Experimentally, CuI (F-43m) has a band gap of 2.95 eV (sphalerite, 298 K, direct).
Q: What does HSE06 hybrid DFT give for gamma-cuprous iodide?
A: The computed band gap is 2.20 eV.